Calculated properties

Si at the Σ11 (113)[1-10] symmetric tilt grain boundary in bcc W, one solute atom per 1.00 nm² by r2SCAN (remark: this method missed its lab check) → segregation energy at the most stable site, relative to a substitutional site in bulk W (negative = favorable segregation) -1.91 eV